DFT results

Task: estimate the HSE06+D3 result for Pb18MnTiO22 (I4).
Answer: calculated fundamental gap including spin–orbit effects 2.27 eV, theoretical density 9.39 g/cc and energy relative to competing phases 56 meV per atom

Task: estimate the r²SCANh result for BaCa23Ti4O32 (Cmmm).
Answer: calculated fundamental gap including spin–orbit effects 4.60 eV, theoretical density 3.45 g/cc and energy relative to competing phases 45 meV per atom

Task: estimate the HSE result for Pb4Zr3TiO12 (I4mm).
Answer: calculated fundamental gap including spin–orbit effects 3.01 eV, theoretical density 7.87 g/cc and energy relative to competing phases 48 meV per atom

Q: What does HSE give for La7YAl8O24 (Pm-3m)?
A: The calculated fundamental gap including spin–orbit effects is 4.80 eV, the theoretical density is 6.46 g/cc and the energy relative to competing phases is 23 meV per atom.

Q: What does r²SCANh give for Ag16Al15BSe8S24 (P1)?
A: The calculated fundamental gap including spin–orbit effects is 2.92 eV, the theoretical density is 4.25 g/cc and the energy relative to competing phases is 12 meV per atom.

Task: estimate the B3LYP result for Cu16InAl15Se24S8 (P1).
Answer: calculated fundamental gap including spin–orbit effects 2.46 eV, theoretical density 4.31 g/cc and energy relative to competing phases 9 meV per atom

Q: What does r²SCANh give for Mg8ScAl15Ge8N32 (I-4)?
A: The calculated fundamental gap including spin–orbit effects is 4.74 eV, the theoretical density is 3.92 g/cc and the energy relative to competing phases is 57 meV per atom.

Q: What does r²SCANh give for Mg15CdC8 (F-43m)?
A: The calculated fundamental gap including spin–orbit effects is 1.67 eV, the theoretical density is 2.96 g/cc and the energy relative to competing phases is 227 meV per atom.